First-principles data

crystal & system & functional & remark & core-level Ta 4f7/2 binding-energy shift (relative to the substrate's own line) [eV] & initial-state part of the Ta 4f7/2 shift (relative to the substrate's own line) [eV] & final-state (screening) part of the Ta 4f7/2 shift (relative to the substrate's own line) [eV] \\
\hline
clean (100) facet of the cubic polymorph of TaN (distorted structure) & surface Ta atom (bonded to 5 N, and to C of the adsorbate; 0.6 Å below the adsorbate-free surface's top heavy atom; one of 3 alike) beside intact adsorbed hexafluorobutadiene, areal coverage of 0.65 per square nanometer & r2SCAN ΔSCF on r2SCAN+rVV10 geometries & its lab check passed, but had no case like this; the thin slab distorts; the surface is metastable, as it has a lower form; the slab is probably too thin, so it may be 0.4 eV off; at best metastable, as a reacted form is lower & -0.28 & -0.38 & 0.10 \\